{"compound": "Co8Li3Si8Ti3V5", "space_group": "Pmm2, #25", "method": "r2SCAN", "crystallographic density D_x [g/cm3]": 5.55, "energy above the lowest-energy combination of other phases [meV per atom]": 24, "E_coh per atom [eV/atom]": 4.90}